DFT results

With r2SCAN molecular dynamics, we obtain for one impact of a neutral 5 eV F atom on clean Si(100)-p(2×2) with buckled dimers (normally incident on a substrate at 0 K, aimed 0.1 Å off the outermost silicon atom, along a line 0.10 Å from top-layer silicon and 1.82 Å from silicon 1.4 Å beneath the top, depths from the outermost substrate atom, negative on the vacuum side) (remark: one trajectory, not a mean) a depth coordinate of the projectile at time 1.2 fs of -3.31 Å, a depth coordinate of the projectile at time 9.1 fs of -2.68 Å, a depth coordinate of the projectile at time 16.4 fs of -2.04 Å, a depth coordinate of the projectile at time 22.9 fs of -1.41 Å, a depth coordinate of the projectile at time 26.1 fs of -1.19 Å and a depth coordinate of the projectile at time 51.6 fs of -1.51 Å.